Calculated properties

Within PBEsol, InPS$_3$Se (P1) is found to have a mean atomic volume of 24.7 A^3/atom.
PdAgCuS$_4$ (Imma) was studied in BEEF-vdW, where its mean atomic volume equals 19.6 A^3/atom.
Rb$_2$ZnGeSe$_4$ (P4$_2$/mcm) was studied in PET-OMAD-S (machine-learned potential), where its mean atomic volume equals 26.2 A^3/atom.
Within r2SCAN, Ti4InSiN2 (P-6m2) is found to have a mean atomic volume of 13.3 A^3/atom.